Simulation summary

[r2SCAN+U] CrUF6 in C2/m: average Bader charge of Cr = 1.70 e, average Bader charge of U = 2.84 e, average Bader charge of F = -0.76 e
[r2SCAN] Ti2Fe2Co2InAl in P-4m2: average Bader charge of Ti = 1.28 e, average Bader charge of Fe = -0.84 e, average Bader charge of Co = -1.10 e, average Bader charge of In = -0.15 e, average Bader charge of Al = 1.47 e
[r2SCAN] Li₄O₆SnTi in C2, No. 5: average Bader charge of Li = 0.90 e, average Bader charge of Ti = 2.32 e, average Bader charge of Sn = 2.52 e, average Bader charge of O = -1.41 e
[r2SCAN] Ga₂SnSr in Pnma, No. 62: average Bader charge of Sr = 1.38 e, average Bader charge of Ga = -0.50 e, average Bader charge of Sn = -0.38 e
[r2SCAN] Ir₃Ni in Pmmm, No. 47: average Bader charge of Ni = 0.32 e, average Bader charge of Ir = -0.11 e
[r2SCAN] Hf2TiNi4As4 in Pm: average Bader charge of Hf = 1.69 e, average Bader charge of Ti = 1.40 e, average Bader charge of Ni = -0.20 e, average Bader charge of As = -0.99 e
[r2SCAN] CuHf₂Nb in P4/mmm, No. 123: average Bader charge of Hf = 0.89 e, average Bader charge of Nb = -0.59 e, average Bader charge of Cu = -1.20 e
[r2SCAN] BiCo₆Sc₁₂ in Im-3, No. 204: average Bader charge of Co = -1.96 e, average Bader charge of Bi = -2.06 e
[r2SCAN] Cd₂F₆Rb in P-31m, No. 162: average Bader charge of Rb = 0.94 e, average Bader charge of Cd = 1.58 e, average Bader charge of F = -0.68 e
[r2SCAN+rVV10] C₆H₉Cl₃O in P2₁/c, No. 14: average Bader charge of C = 0.22 e, average Bader charge of H = 0.05 e, average Bader charge of O = -1.23 e, average Bader charge of Cl = -0.19 e
[r2SCAN] Bi2AmO4I in P4/mmm: average Bader charge of Bi = 1.83 e, average Bader charge of Am = 2.12 e, average Bader charge of O = -1.28 e, average Bader charge of I = -0.65 e
[r2SCAN] FeIn₅Zr in P4/mmm, No. 123: average Bader charge of Zr = 1.19 e, average Bader charge of Fe = -0.09 e, average Bader charge of In = -0.22 e
[r2SCAN] Mg₃MnS₄ in P2/c, No. 13: average Bader charge of Mg = 1.71 e, average Bader charge of Mn = 1.31 e, average Bader charge of S = -1.61 e
[r2SCAN] Au₄InSc in Cmmm, No. 65: average Bader charge of Sc = 1.69 e, average Bader charge of Au = -0.64 e, average Bader charge of In = 0.87 e
[r2SCAN] F₅HgMgNa in C2/c, No. 15: average Bader charge of Na = 0.91 e, average Bader charge of Mg = 1.79 e, average Bader charge of Hg = 1.28 e, average Bader charge of F = -0.80 e
[r2SCAN] AgCrSe2 in P-3m1: average Bader charge of Ag = 0.44 e, average Bader charge of Cr = 1.25 e, average Bader charge of Se = -0.85 e
[r2SCAN+U] VOF in Pnma: average Bader charge of V = 2.00 e, average Bader charge of O = -1.22 e, average Bader charge of F = -0.78 e
[r2SCAN] Al₃Pt₄Y in R-3m, No. 166: average Bader charge of Y = 1.87 e, average Bader charge of Pt = -2.06 e, average Bader charge of Al = 2.12 e
[r2SCAN+U] Ni5GeO4(BO3)2 in Pmc21: average Bader charge of Ni = 1.33 e, average Bader charge of Ge = 2.46 e, average Bader charge of B = 2.41 e, average Bader charge of O = -1.39 e
[r2SCAN+U] Ca₇Mn₇O₂₂SrTi in Cm, No. 8: average Bader charge of Sr = 1.58 e, average Bader charge of Ca = 1.60 e, average Bader charge of Mn = 1.86 e, average Bader charge of Ti = 2.26 e, average Bader charge of O = -1.28 e
[r2SCAN] AuY₃Zn in Cmcm, No. 63: average Bader charge of Y = 1.24 e, average Bader charge of Au = -2.20 e, average Bader charge of Zn = -1.38 e
[r2SCAN] B₂Ir₃ in Fdd2, No. 43: average Bader charge of Ir = -0.20 e, average Bader charge of B = 0.30 e
[r2SCAN+rVV10] MgHgSe2 in P21/m: average Bader charge of Mg = 1.68 e, average Bader charge of Hg = 0.40 e, average Bader charge of Se = -1.04 e
[r2SCAN] Al₅Ir₆Zr in Cmmm, No. 65: average Bader charge of Zr = 1.80 e, average Bader charge of Ir = -2.13 e, average Bader charge of Al = 2.20 e